Computed values

RPBE gives IrCo2Si6 (Immm) (remark: doubtful: it includes the strain energy of another functional's geometry) a formation energy of -0.41 eV atom⁻¹.

PBE gives Zn3LaSi2 (P6/mmm) (initial space group P6/mmm) a density of states within about 0.4 eV of the Fermi energy of 0.457 states/eV per atom.

HSE03 predicts that Cd5S2Se2Te (I-4m2) has a calculated minimum direct band gap of 1.174 eV.

PET-OMAD-S (machine-learned potential) gives Pb6S5Se (P-3m1) a volume per atom of 26.2 Å³ per atom.